Calculated properties

GaIn2P3 (100) [No. 44], thickness t = 8.0 Å / LDA / surface formation energy: 0.8 J m-2
Al6P2As3Sb [Cm], (010) surface, 6.1 Å film / PW91 / electron affinity (EA): 4.4 eV
TiMoTe4 [P-6m2], Bi substituting for Te (next to 3 Ti), 1 in 16 / rev-vdW-DF2 / energy of substitution: 1.2 eV
Al2GaP3 (11-20) [No. 156], thickness t = 9.7 Å / revPBE / electron affinity (EA): 4.4 eV
NiCoGeSi [No. 11] / r²SCAN / atomic volume: 12 Å3/atom
lead iron tantalate [No. 225] / r²SCAN (remark: not the ground state) / a-axis lattice constant: 8.000 Å
zirconium germanate (100) [No. 119], thickness t = 7.7 Å / optB86b-vdW / theoretical energy gap: 2.6 eV
CoFeB (010) [No. 57], thickness t = 7.5 Å / PBE / E_vac − E_F: 3.8 eV
InZrHf6N8 [No. 139], neutral antisite zirconium on the hafnium sublattice (Zr_Hf), 32-site supercell, all Δμ = 0 relative to the elemental phases / MACE-MPA-0 (machine-learned potential) / formation enthalpy: 0.1 eV
Y2BiO2 [I4/mmm] / r²SCAN+SOC / near-Fermi-level density of states (DOS, window half-width ≈ 0.4 eV): 0.128 states/eV per atom
Hf4N3 [I4/mmm], neutral N vacancy (site 1 of 2), 35-atom cell, Hf-rich / r²SCAN / formation enthalpy: -0.3 eV
NbTaLi2O6 [No. 146] / PET-OMAD-S (machine-learned potential) / θ_D from elastic constants: 367.5 K
ZrTi2C3 [P-3m1], (10-10) surface, 5.5 Å film / CHGNet 0.3.0 (machine-learned potential) / surface formation energy: 2.8 J m-2
TiHfSi4 (010) [No. 38], thickness t = 7.2 Å / vdW-DF-C09 / E_vac − E_F: 4.4 eV
Al2NP [P3m1], (11-20) surface, 3.5 Å film / PBEsol / surface formation energy: 0.5 J m-2
Ti3SrBa2O9 [No. 99], substitutional chlorine on the oxygen site (Cl_O) (site 6 of 6), doped with 11.1% chlorine / PBE (remark: doubtful) / net magnetic moment of the simulation cell (spin only): 0.194 Bohr magnetons / maximum spin magnetic moment on a single atom: 0.072 Bohr magnetons
GaInP2 (11-20) [No. 166], thickness t = 7.6 Å / PBE / surface formation energy: 0.4 J m-2
MgCd4Se5 [R3m], (11-20) surface, 8.7 Å film / PBE / theoretical energy gap: 1.5 eV
HfZr2CN2 [P3m1], O substituting for N (next to 3 Hf and 3 Zr), 1 in 8 / PBEsol / energy of substitution: -1.4 eV
Ti2Y2GeSi [No. 99], substitutional gallium on the germanium site (Ga_Ge), 1/4 substitution / LDA / energy of substitution: 1.1 eV
MnO [R-3m], neutral O vacancy, 28-atom cell, Mn-rich / AM05 / formation enthalpy: 1.6 eV
Sc3InN4 [P21/m] / PBE / a-axis lattice constant: 5.576 Å / cell parameter along the b axis: 3.239 Å / c-axis length: 10.70 Å / ρ_calc: 5.328 g cm⁻³ / average nearest-neighbor distance: 2.250 Å / lattice angle β of the conventional cell: 99.64 degrees
chromium tribromide [No. 148], atomically thin sheet, thickness 1 layer / LDA / electron affinity (EA): 5.0 eV
PtSn2S3Se3 [No. 8], atomically thin sheet, 2 ML / optB88-vdW (remark: doubtful) / ionization potential: 5.9 eV